{"compound": "freestanding (110)-oriented rutile TiO2 (P42/mnm) film 6 cation layers thick", "system": "2×1 supercell, non-passivated, 1 Be_Ti and 1 V_O in each 38 Å² cell, dopants placed in the interior (middle) layers", "method": "one-shot HSE06 on r2SCAN+rVV10 orbitals and geometries", "remark": "not checked against measurements", "solution energy (taking up wurtzite BeO and giving off rutile TiO2) [eV per Be]": 1.810}
{"compound": "unsupported (-111) nanosheet comprising 6 cationic layers of m-ZrO2 (P21/c)", "system": "bare slab, 1 Be_Zr + 1 V_O per 44 Å² cell, Be in the 2nd cation layer", "method": "PBEsol on r2SCAN+rVV10 geometries", "remark": "not checked against measurements; includes a lasting rearrangement of the host; includes a move of the O vacancy to the surface", "incorporation energy per Be dopant from wurtzite BeO, with monoclinic ZrO2 as by-product [eV per Be]": 2.280, "doping-induced shift of the dopant-side vacuum level relative to the far-side vacuum level [eV]": -0.23}